DFT results

adsorbate-free Mo (110) facet, N atom (bonded to 3 C and Al) of intact adsorbed AlH3(NMe3), coverage 0.89 × 10¹⁴ cm⁻² by r2SCAN ΔSCF on r2SCAN+rVV10 geometries (remark: its lab check passed, but had no case like this; at best metastable, as a reacted form is lower; the hole is probably overscreened in this small cell) => core-level N 1s binding energy (from the Fermi level, calibrated to one measured line) 402.11 eV
amorphous-phase Ga2O3, Ga atom (neighbours O at 1.82, 1.88 and 1.89 Å; H at 1.54 Å; nearest metal Ga at 2.89 Å; 1.54 Å from the defect) at interstitial H (charge -1; as H on metal; nearest metals Ga at 1.5 Å, Ga at 2.5 Å, Ga at 2.8 Å, Ga at 3.0 Å and Ga at 3.2 Å) by r2SCAN ΔSCF (remark: not checked against measurements; a learned potential made the glass; usually not the lowest form at this charge; includes a lasting rearrangement of the glass; without the cell's charged background, about 0.2 eV higher per unit of positive charge) => core-level Ga 2p binding-energy shift (relative to its element's mean in the defect-free film) -0.40 eV